First-principles data

orthorhombic Rb₂LiAsO₄ (space group Cmc2₁), substitutional F impurity at the O site (FO) (site 3 of 3), substituted fraction x = 1/24; SevenNet-0+D3(BJ) (machine-learned potential); substitution energy E_sub -0.14 eV
tetragonal CaCuO₂ (space group P4/mmm), substitutional F impurity at the O site (FO), substituted fraction x = 1/16; r²SCAN+D3(BJ); substitution energy E_sub -1.31 eV